Calculated properties

| Formula | Symmetry | Case | Theory | Result |
|---|---|---|---|---|
| (100) BaMgIn3 surface | I-4m2 | film 9.5 angstroms in thickness | DFT (PBEsol) | DOS near EF (about ±0.2 eV) 0.473 states/eV per atom |
| La3Rh2In3 | P-62m | (10-10) surface, 13.2 Å film | HSE06 hybrid DFT | DOS near EF (about ±0.2 eV) 0.511 states/eV per atom |
| (110) MoFe4 surface | I4/m | film 9.0 angstroms in thickness | DFT (PBEsol) | work function Φ 4.18 eV |
| Au2Cu | I4/mmm | point defect Ga_Au, 1 of 18 replaced | r2SCAN meta-GGA | substitution energy E_sub -0.07 eV |